[DFT-HSE06] non-crystalline In-Zn oxide of metal composition In:Zn = 1:3, O vacancy (charge +1; the missing O was bonded to 1 In and 3 Zn; nearest metals Zn at 2.0 Å, Zn at 2.2 Å, In at 2.4 Å, Zn at 2.8 Å and Zn at 3.4 Å) (remark: not checked against measurements; a learned potential made the glass; it may ionize in a larger cell): energy relative to the mean of the two neighbouring charge states (positive if this form is never stable) = 1.29 eV
[DFT-HSE06] melt-quenched amorphous InGaZnO4 (quench rate 270 K/ps), interstitial H (charge 0; as H on metal; nearest metals Zn at 1.8 Å, Zn at 2.0 Å, In at 2.3 Å, Ga at 2.7 Å and Ga at 3.1 Å) (remark: not checked against measurements; a learned potential made the glass): energy relative to the mean of the two neighbouring charge states (positive if this form is never stable, counting only the hydride at -1) = 2.18 eV
[DFT-HSE06] non-crystalline Ga-Zn oxide of metal composition Ga:Zn = 2:1, O vacancy holding one H (charge 0; as H on metal; the missing O was bonded to 2 Ga and 1 Zn; nearest metals Ga at 1.8 Å, Ga at 1.9 Å, Zn at 3.3 Å, Ga at 3.3 Å and Ga at 3.3 Å) (remark: not checked against measurements; a learned potential made the glass; the structure isn't a minimum in HSE06; it may ionize in a larger cell): energy relative to the mean of the two neighbouring charge states (positive if this form is never stable) = 1.17 eV
[DFT-HSE06] amorphous 1:1:4 indium-gallium-zinc oxide, interstitial H (charge 0; as H on metal; nearest metals Zn at 1.8 Å, Zn at 2.1 Å, Ga at 2.4 Å, Zn at 2.4 Å and Zn at 2.9 Å) (remark: not checked against measurements; a learned potential made the glass): energy relative to the mean of the two neighbouring charge states (positive if this form is never stable, counting only the hydride at -1) = 1.86 eV